DFT results

Compound & Space group & Case & Theory & Remark & Result \\
\hline
bare (0001) face of alpha-phase Al2O3 & - & etch step *Al + *OH + HCl(g) → *Al-Cl + H2O(g) (HCl turning OH into H2O; once the site has reacted with 1 HCl), 1.37 nm² supercell & r2SCAN+rVV10 & - & atomic charge of the reacting O atom at the transition state from Bader analysis -1.48 e; atomic charge of the reacting Cl atom at the transition state from Bader analysis -0.50 e; atomic charge of the reacting H atom at the transition state from Bader analysis 0.45 e \\
m-HfO2 & - & Fe substitutional on Hf, charge -2, spin 2, about C1 symmetry, nucleus: Fe with 6 O at 2.09 to 2.32 Å, part of the defect and with the most spin & PBEsol on HSE06 geometries & - & local spin population from Voronoi analysis 3.611 electrons \\
SiOCH, modeled as methylated amorphous SiO2 with 2.8 Si-CH3 and 1.4 OH per nm² & - & bis(ethylcyclopentadienyl)ruthenium adsorbed on a full inhibitor layer of hexamethyldisilazane (bound by SiMe3(NHSiMe3) + H* → SiC3H9* + SiC3H11N; 0.7 per nm²), surface cell area 1.45 nm² & transition-state theory on HSE06-D3(BJ)//r2SCAN+rVV10 & not checked against measurements; one patch of a glass that a learned potential made; the slab may have a lower form; with estimated vibrations & Arrhenius activation energy Ea,des for desorption of the intact molecule, T = 250 °C 0.73 eV; log10 k_des (k_des in s⁻¹) for desorption of the intact molecule at 150 °C 9.5; log10 k_des (k_des in s⁻¹) for desorption of the intact molecule at 250 °C 11.2; log10 k_des (k_des in s⁻¹) for desorption of the intact molecule at 350 °C 12.3 \\
tetragonal (P42/nmc) HfO2 doped with 75 at.% Zr (cation basis) & - & unstressed, disorder represented by a single Zr24Hf8O64 quasirandom cell & r2SCAN+rVV10 & - & ρ 7.207 g/cc; effective polar optical phonon frequency 195 cm-1 \\
4H-SiC & P63mc, #186 & F substitutional on C, 4H stacking, hexagonal C position, Q = -1, F relaxed off-centre, free-carrier scattering not included, orientation-averaged & HSE06 (partly with r2SCAN force constants) + T-matrix and Boltzmann transport & the same calculation in r2SCAN missed its lab check on dopants that give free carriers; the defect's scattering is probably a little low; from a small supercell, whose images affect the defect strongly & lattice thermal conductivity (LTC) with 1 × 10^17 defects/cm^3 at T = 300 K 469 W/(m K); lattice thermal conductivity at 300 K for a defect concentration of 1 × 10¹⁸ cm⁻³ 447 W/(m K); κph (T = 300 K, n_def = 1 × 10¹⁹ cm⁻³) 340 W/(m K); κL at 300 K with 1 × 10²⁰ defects/cm³ 172 W/(m K) \\
a 5-atom Co cluster on monolayer WS2 & - & unreacted with the surface & DFT (PBEsol) & the same calculation in r2SCAN+rVV10 missed its lab check; the flat form isn't level & energy of the heaped or upright form less the flat-lying form -1.48 eV \\
the gas-phase ion-pair formation e⁻ + WOI2 → WI2⁺ + O⁻ + e⁻ & - & - & PBE0-D3(BJ)//ωB97X-D3(BJ) & not checked against measurements & Eth (thermochemical, 0 K) 13.78 eV \\
the gas-phase dissociation SnF3Cl⁻ → SnF3 + Cl⁻ & - & - & ωB97M-V//ωB97X-D3(BJ) & not checked against measurements & ΔE of dissociation at 0 K 2.48 eV \\
amorphous InGaZnO4 & - & H atom (of a hydroxyl; nearest O at 1.002 and 1.62 Å; its O has Zn at 2.01 Å (which has 4 O), Zn at 2.02 Å (5 O), In at 2.17 Å (6 O)) at an O vacancy holding two H (charge +2; as one H on metal and a hydroxyl; the missing O was bonded to 1 In, 1 Ga and 1 Zn; nearest metals Ga at 1.8 Å, In at 2.4 Å, Zn at 2.5 Å, Zn at 3.0 Å and Ga at 3.6 Å) & LAK on r2SCAN geometries & such values missed their lab check, which had only other elements; a learned potential made the glass & C_Q (e²qQ/h) of ²H 0.184 MHz; electric-field-gradient (EFG) asymmetry η 0.02 \\
AlN & P63mc & recoiling N atom, wurtzite structure, bonded to 4 Al, 192-atom cell at 0 K, kicked about 3° off [000-1], 3° from pointing at a bonded neighbour, on a line that passes 0.1 Å from the Al atom 1.9 Å ahead, one trajectory after a recoil of 117 eV & r2SCAN molecular dynamics & - & potential energy relative to the perfect crystal at 2.25 fs 29.81 eV; potential energy relative to the perfect crystal at 3.47 fs 76.69 eV; potential energy relative to the perfect crystal at 5.23 fs 33.24 eV; potential energy relative to the perfect crystal at 7.95 fs 10.82 eV; potential energy relative to the perfect crystal at 11.56 fs 35.50 eV; potential energy relative to the perfect crystal at 17.52 fs 55.22 eV \\
oxygen interstitial defect in a-In-Zn-O, In/Zn = 1/1 & - & at a site where it rests at charge 0 as a peroxide ion, with O bonded to Zn at 2.16 Å, In at 2.18 Å, In at 2.30 Å, and O bonded to Zn at 2.16 Å, In at 2.16 Å, In at 2.39 Å & r2SCAN meta-GGA & a learned potential made the glass; not checked against measurements, and a related check on crystals missed; one site in one model & transition level ε(-2/0) measured from the VBM 0.41 eV \\
clean RuAl(110) surface & - & C atom (bonded to 3 H and N; C-N 1.47 Å; one of 6 alike) of intact adsorbed Ti(NMe2)4, areal coverage of 1.00 per square nanometer & RPBE ΔSCF on r2SCAN+rVV10 geometries & its lab check passed, but had no case like this & C 1s core-level binding energy relative to EF (calibrated against one experimental peak) 285.39 eV \\
clean W(110) & - & reaction Ru(tmm)(CO)3 → Ru(tmm)(CO)2* + CO* (Ru(tmm)(CO)3 = tricarbonyl(trimethylenemethane)ruthenium) at a full inhibitor layer of (dimethylamino)trimethylsilane (bound by SiMe3(NMe2) → SiC5H14N* + ½ H2; 2.0 per nm²), surface cell area 1.48 nm² & optB88-vdW//r2SCAN+rVV10 & not checked against measurements; the inhibitors move aside, over an unknown barrier & reaction energy from the separated reactants to the adsorbed products -2.90 eV \\
In-site-doped InP (F-43m) with 3.1×10²⁰ Si atoms per cm³ (1.56% of that sublattice) & - & periodic doping, neutral charge state, lattice vectors held at pristine r2SCAN+rVV10 values, SOC off & LAK on r2SCAN geometries & not checked against measurements; the sampled k-points may miss some valleys & Fermi level referenced to the CBM in the charged, jellium-compensated undoped cell with as many conduction electrons 0.728 eV \\
clean Ru(0001) & - & Si atom (bonded to 3 Ru of the surface) of intact adsorbed SiH3, areal coverage of 0.99 per square nanometer & RPBE ΔSCF on r2SCAN+rVV10 geometries & not checked against measurements; at best metastable, as a reacted form is lower & XPS chemical shift of Si 2p3/2 vs. Si bonded to 4 H in SiH4(g) (adsorbate-free surface work function added) -3.06 eV \\
*Al(CH3)3Cl + *TaCl4 → *Al(CH3)2Cl + *Ta(CH3)Cl4 on Al-terminated Al3Ta(110) & - & - & harmonic transition-state theory on r2SCAN+rVV10//rev-vdW-DF2 & the same calculation in rev-vdW-DF2 missed its lab check on barriers & lg(k_rev/s⁻¹) at 300 °C, site-normalised, unit coverages 1.9 \\
HfSi(210) surface reaction SiH2Cl* → SiH2* + Cl* (Si-terminated slab, cell edges b < c < a) & - & - & optB88-vdW//rev-vdW-DF2 & the same calculation in rev-vdW-DF2 missed its lab check & activation energy from the adsorbed reactant 0.02 eV \\
amorphous In-Ga-Zn oxide (In:Ga:Zn = 4:2:3) & - & In atom (neighbours O at 2.01, 2.08 and 2.08 Å; H at 1.83 Å; nearest metal Ga at 3.17 Å; 1.83 Å from the defect) at an O vacancy holding one H (charge -1; as H on metal; the missing O was bonded to 2 In and 2 Zn; nearest metals In at 2.1 Å, Zn at 2.2 Å, Zn at 2.3 Å, In at 2.4 Å and In at 2.8 Å) & HSE06 ΔSCF on r2SCAN geometries & not checked against measurements; a learned potential made the glass; it may ionize in a larger cell; metals trap two of the electrons, and in HSE06 such forms are almost never as stable as charge +1; without the cell's charged background, about 0.2 eV higher per unit of positive charge & ΔEB(In 3d) with respect to the pristine-film In average 0.56 eV \\
one Cu atom on free-standing monolayer 1H-MoS2 with two neighbouring S vacancies in the upper face & - & where it lands from above & r2SCAN+rVV10 & this method missed its lab check & z (mid-plane of the sheet = 0) 1.82 Å \\
gas-phase reaction AuCl(CO) → AuCl + CO & - & - & a collision-limit estimate on ωB97M(2)//PBE0-D3(BJ) & not checked against measurements & upper limit of log10 k∞ (k∞ in s⁻¹) at 200 °C -6.1; upper limit of log10 k∞ (k∞ in s⁻¹) at 300 °C -2.0; upper limit of log10 k∞ (k∞ in s⁻¹) at 400 °C 1.0 \\
CH adsorbed on Rh(111) precovered with 15.9 Zn per nm² & - & 1.01 nm² cell & optB88-vdW//rev-vdW-DF2 & the same calculation in rev-vdW-DF2 missed its lab check on clean surfaces & energy of formation from CH4(g) and H2(g) 2.91 eV; coverage-induced change in adsorption energy from the clean surface (positive if weaker) 2.26 eV \\
wurtzite AlN with 4.17% Fe on the cation sublattice & - & unstressed, disorder represented by a single Al46Fe2N48 quasirandom cell & r2SCAN+rVV10 & not checked against measurements & a-axis lattice constant 3.109 Å; unit-cell dimension along the c axis 4.982 Å \\
Si_3≡C• defect near the interface of SiO2 on the polar faces of 4H-SiC & - & 0.8 Å into the 4H-SiC from interface 2, the C face, (000-1), of 4H-SiC against SiO2, total charge 0, reaction: C• + H2 → C-H + H & HSE06 hybrid DFT & one path at one site in one model; the H2 is bound to the site; the released atom ends up bonded, not free; a doubtful saddle; no saddle lies above both ends; this method missed its lab check & relative energy of the transition state (zero: separated neutral dangling bond and H2 gas molecule) 1.14 eV \\
surface reaction Ta(CH3)2Cl(a) → Ta(CH3)2(a) + Cl(a) on the N termination of ε-TaN(10-11) & - & - & harmonic transition-state theory on optB88-vdW//rev-vdW-DF2 & the same calculation in rev-vdW-DF2 missed its lab check on barriers & log10(k1/s⁻¹), forward step, T = 200 °C 10.9; log10(k1/s⁻¹), forward step, T = 300 °C 11.3; log10(k1/s⁻¹), forward step, T = 400 °C 11.5; lg(k_rev/s⁻¹) at 300 °C, site-normalised, unit coverages 6.6 \\